{"formula": "Al3GaSb4", "sg": "P-43m", "xc": "PBEsol", "remark": "doubtful", "static relative permittivity": 15.0}
{"formula": "ErTlS2", "sg": "R-3m", "xc": "r2SCAN", "highest spin magnetic moment among all atomic sites [μ_B]": 2.903}